DFT results

When a Hf_Al-Hf_Al pair in alpha-alumina [R-3c] (charge -1, spin 1/2, about Ci symmetry, nucleus: Al with 6 O at 1.74 to 2.05 Å, 3.34 Å from the atom with the most spin, mean of 2 alike) is calculated with r2SCAN on HSE06 geometries (remark: the isotropic part lacks core polarization), the ²⁷Al isotropic hyperfine coupling constant is 21.1 MHz and the b(²⁷Al) = (A∥ − A_iso)/2 is 1.16 MHz. When Cr on Al's site in wurtzite AlN [P63mc] (charge -1, spin 2, about C3v symmetry, nucleus: Al with 4 N at 1.83 to 1.91 Å, 3.12 Å from the atom with the most spin, mean of 6 alike) is calculated with DD-PBE0 on HSE06 geometries (remark: the isotropic part lacks core polarization), the ²⁷Al isotropic hyperfine coupling constant is 4.13 MHz and the b(²⁷Al) = (A∥ − A_iso)/2 is 0.56 MHz.